Computed values

| Formula | Case | Theory | Remark | Result |
|---|---|---|---|---|
| perovskite LaAlO3 | (001) film at -1% biaxial strain, space group I4/mcm | HSE06 on r²SCAN+rVV10 geometries | not checked against measurements | calculated bandgap energy 4.81 eV |
| the gas-phase protolysis WO2Cl2 + CH3OH → WO2(CH3O)Cl + HCl | - | transition-state theory with Eckart tunneling on PW6B95-D3(BJ)//ωB97X-D3(BJ) | the same calculation in ωB97M-V missed its lab check on rates | common logarithm of the high-pressure limiting rate coefficient in cm³ molecule⁻¹ s⁻¹ at 100 °C -17.8; common logarithm of the high-pressure limiting rate coefficient in cm³ molecule⁻¹ s⁻¹ at 200 °C -17.1; common logarithm of the high-pressure limiting rate coefficient in cm³ molecule⁻¹ s⁻¹ at 300 °C -16.6; common logarithm of the high-pressure limiting rate coefficient in cm³ molecule⁻¹ s⁻¹ at 400 °C -16.2 |
| F on O's site in amorphous Ga-Zn oxide (Ga:Zn = 1:5) | at an O site originally bonded to Zn at 1.89 Å, Zn at 1.94 Å, Zn at 1.96 Å, Zn at 2.19 Å | DD-PBE0 | a learned potential made the glass; not checked against measurements; one site in one model; the ion has left its site, so it's more like an interstitial near a neutral vacancy | transition level ε(+/-) measured down from the CBM 0.28 eV |
| beta-Si3N4 | nearest-neighbor V_N–Si_N pair, charge -3, spin 1/2, on the N site with 3 Si at a mean 1.74 Å and the N site with 3 Si at a mean 1.74 Å, about C1 symmetry, nucleus: N with 3 Si at 1.71 to 1.86 Å, 1.86 Å from the atom with the most spin | DFT-HSE06 | - | spin-up minus spin-down p occupation in the atom's PAW sphere 0.032 electrons |
| gas-phase ion-pair formation e⁻ + HNEt2 → NEt2⁺ (rearranged) + H⁻ + e⁻ | parent molecule: diethylamine | CCSD(T)//ωB97X-D3(BJ) | not checked against measurements | minimum energy thermochemically required for the reaction at 0 K 8.36 eV |
| amorphous ternary oxide containing indium and zinc in a mole ratio of 1 to 5 | Zn atom (neighbours O at 1.92, 1.97, 1.99 and 2.02 Å; nearest metal Zn at 2.71 Å; 2.52 Å from the defect) at interstitial H (charge +1; as a hydroxyl; nearest metals Zn at 2.4 Å, Zn at 2.4 Å, Zn at 2.4 Å, Zn at 2.5 Å and Zn at 2.5 Å) | LAK ΔSCF on r²SCAN geometries | not checked against measurements; a learned potential made the glass; without the cell's charged background, about 0.2 eV higher per unit of positive charge | Zn 2p BE shift vs. mean Zn BE of the defect-free film 0.02 eV |
| electron-induced dipolar dissociation of gaseous SbCl2(SH) into SbCl2⁺ and SH⁻ | - | r²SCAN-D4//ωB97X-D3(BJ) | not checked against measurements | minimum energy thermochemically required for the reaction at 0 K 8.67 eV |
| phosphosilicate glass (PSG) with P:Si = 1:8 (Si32P4O74 model) | reaction Si-O + HF → Si-F + H-O of one molecule with one Si-O bond, in the product structure for one 1.62 Å bond of the attacked SiO4 unit, selected for low transition-state energy, the leaving O bridging 2 Si at an angle of 132° | r²SCAN+rVV10 | the glass is a bond-switching model | distance between the attacked Si and the leaving O 2.70 Å; distance from the molecule-derived F to the attacked Si site 1.59 Å; distance of the transferred hydrogen atom from the molecule's fluorine atom 2.17 Å; distance between the leaving O and the transferred H 0.97 Å |
| gas-phase dissociation ZnMe(OMe) → ZnMe + OCH3 | - | PBE0-D3(BJ)//ωB97X-D3(BJ) | not checked against measurements | energy required to break the bond at T = 0 K 3.50 eV |
| amorphous ternary oxide containing indium and zinc in a mole ratio of 1 to 1 | Zn atom (bonded to 4 O; 2.75 Å from the defect) at interstitial H (charge +1; as a hydroxyl; nearest metals Zn at 2.3 Å, Zn at 2.5 Å, In at 2.7 Å, Zn at 2.7 Å and In at 2.9 Å) | HSE06 on r²SCAN geometries | such values missed their lab check; a learned potential made the glass; includes a lasting rearrangement of the glass | ⁶⁷Zn quadrupole coupling constant (C_Q) -23.0 MHz |
| gaseous Cu(C2H4) | name: (ethylene)copper | binary-encounter-Bethe (BEB) theory on Hartree-Fock orbitals with an ωB97M-V threshold | not checked against measurements; Hartree-Fock's electronic state may differ from DFT's | total cross section for ionization by electron impact at 8 eV 0.695 Å²; total cross section for ionization by electron impact at 10 eV 1.34 Å²; total cross section for ionization by electron impact at 12 eV 1.85 Å²; total cross section for ionization by electron impact at 15 eV 2.67 Å²; total cross section for ionization by electron impact at 20 eV 4.11 Å²; total cross section for ionization by electron impact at 30 eV 6.25 Å² |
| non-crystalline Si2N2O | reaction Si-N + H2O → Si-OH + H-N of one molecule with one Si-N bond, one representative scissile bond of 1.75 Å making angles of 87° and 134° at N, first shells: 1 O and 3 N around the attacked Si, 3 Si around the leaving N | r²SCAN on r²SCAN+rVV10 geometries | barely checked against measurements; a learned potential made the glass; other bonds change too; probably about 0.2 eV too low, to judge by coupled cluster on molecules; includes the molecule's move from another atom, where it may react more easily; the attacked bond doesn't fully break | barrier height from the molecule's lowest-energy configuration adjacent to the bond 2.36 eV |
| appearance of Cl⁺ from gaseous WCl2Br3 under electron impact (co-products: WClBr3 + 2 e⁻) | - | B2GP-PLYP-D3(BJ)//ωB97X-D3(BJ) | not checked against measurements | minimum energy thermochemically required for the reaction at 0 K 15.72 eV |
| a free-standing (001) film of 8 cation layers cut from monoclinic (P21/c) ZrO2 | with 2 × (O replaced by 2 F) on each face per 27 Å² cell | PBEsol on r²SCAN+rVV10 geometries | not checked against measurements | E_surf (mean of both faces, relative to the crystal and free HF and H2O at 0 K) -0.91 J m-2; ΔE vs. bulk m-phase (P21/c) and free HF and H2O at 0 K -191.4 meV per cation; E(products) − E(reactants) per O replaced by 2 F when the clean slab reacts with HF and liberates H2O -2.065 eV; magnitude of the vacuum potential step across the slab 0.00 eV |
| 4H-SiC | vanadium atom occupying a C lattice site, 4H polytype, C k site, charge state +3, off-site V resembling an interstitial-vacancy pair, free-carrier scattering neglected, defect concentration 1×10²⁰ cm⁻³, directionally averaged | PBEsol (partly with r²SCAN force constants) + T-matrix and Boltzmann transport | the same calculation in r2SCAN missed its lab check on dopants that give free carriers; the defect's scattering is probably a little low; from a small supercell, whose images affect the defect strongly | suppression of the phonon thermal conductivity at 300 K 69 %; additional thermal resistivity at 300 K 5.3 m K/kW |
| wurtzite AlN with Mg on 33.3% of the cation sites and Ta on 16.7% of the cation sites | stress-free, one quasi-random Al24Mg16Ta8N48 cell | r²SCAN+rVV10 | - | average Born effective charge of Al perpendicular to the c axis 2.67 e; mean Z*_zz of Al (z ∥ c) 2.80 e; average Born effective charge of Ta perpendicular to the c axis 3.84 e; mean Z*_zz of Ta (z ∥ c) 4.48 e; average Born effective charge of Mg perpendicular to the c axis 1.81 e; mean Z*_zz of Mg (z ∥ c) 2.05 e |